First-principles data

With HSE06, we obtain for the (010) surface plane of HfMoN2 [No. 62] (6.0 Å thick film) a calculated band gap of 0.0 eV.

Calculations on TiNb2Ge [Cmcm] with BEEF-vdW (remark: doubtful: it includes the strain energy of another functional's geometry) yield a formation energy of -0.2 eV per atom.

With HSE06, we obtain for Hf substituting for Zr in Zr2RhPt3Si4 [P-4m2] (1 in 8) a density of states within about 0.4 eV of the Fermi level of 0.158 states/eV per atom.

With rev-vdW-DF2, we obtain for ordered TiTe2.5Se0.5 [No. 6] a density of states within about 0.4 eV of the Fermi level of 0.376 states/eV per atom and an energy of mixing from TiSe3 and TiTe3 in the P21/m structure of -3.085 meV/atom.